First-principles data

HSE06 gives zincblende cadmium selenide (-1.5% [110] uniaxial strain) a min. optical phonon freq. at Γ (imag. as negative) of 162.6 1/cm.
HISS gives rutile tin dioxide (+1.6% [110] uniaxial strain) a calculated minimum direct energy gap of 4.281 eV, a strain energy of 3.660 meV atom⁻¹ and a uniaxial stress (+ tensile, − compressive) of 6.154 GPa. In experiments on SnO2 (P42/mnm), the band gap is 3.6 eV (n-type).
PET-OMat-S (machine-learned potential) gives rhombohedral Zn₃Hg₄CdSe₈ (R3m) a min. optical phonon freq. at Γ (imag. as negative) of 15.82 1/cm, an orientation-averaged phonon thermal conductivity at room temperature of 0.973 W/(m K), a lattice contribution to the thermal conductivity normal to the c axis at room temperature of 1.053 W/(m K), a phonon thermal conductivity along the c-axis at room temperature of 0.811 W/(m K) and an isotopically pure lattice thermal conductivity κ_pure at room temperature, averaged over x, y and z of 0.979 W/(m K).
HISS predicts that tetragonal HgNa₂SiS₄ (I4̄2m) (-3% [110] uniaxial strain) has a min. optical phonon freq. at Γ (imag. as negative) of 47.44 1/cm.